GaSb (F-43m), recoiling Ga atom, bonded to 4 Sb, 144-atom cell at 0 K, kicked about 3° off [-1-1-1], 68° from pointing at a bonded neighbour, on a line that passes 2.3 Å from the Sb atom 4.5 Å ahead
functional: r2SCAN molecular dynamics
remark: not checked against measurements
E_d (any lasting lattice damage): 6.04 eV
minimum recoil energy to create a vacancy–interstitial pair of either the recoiling atom or another atom: 6.04 eV

indium gallium arsenide InGaAs₂, recoil event initiated on the arsenic sublattice, CuAu-type ordered zinc blende, 2 Ga + 2 In nearest neighbours, 144-atom supercell, 0 K, PKA along [1 -0.03 0.14], 47° from the nearest bond, impact parameter 1.8 Å to the Ga atom 4.5 Å ahead along the path
functional: r2SCAN molecular dynamics
remark: not checked against measurements
E_d (any lasting lattice damage): 11.4 eV
minimum recoil energy to create a vacancy–interstitial pair of either the recoiling atom or another atom: 11.4 eV

boron nitride (F4̄3m), recoil event initiated on the boron sublattice, struck atom bonded to 4 N, 184 atoms per cell, 0 K, momentum transfer along [-1 0.15 0.55], 46° off the direction to a bonded atom, N lying 2.9 Å downrange at a lateral offset of 0.7 Å
functional: r2SCAN molecular dynamics
remark: not checked against measurements
E_d (any lasting lattice damage): 93.0 eV
minimum recoil energy to create a vacancy–interstitial pair of either the recoiling atom or another atom: 93.0 eV

disilicon dinitride oxide, recoil event initiated on the silicon sublattice, sinoite, lattice a > b > c, PKA coordinated by 3 N + 1 O, 200 atoms, T = 0 K, launched ≈3° off [1̄00], 15° off the direction to a bonded neighbour, its line missing the Si atom 3.1 Å ahead by 0.2 Å
functional: r2SCAN molecular dynamics
remark: this method missed its lab check in oxides
E_d (any lasting lattice damage): 26.0 eV
minimum recoil energy to create a vacancy–interstitial pair of either the recoiling atom or another atom: 26.0 eV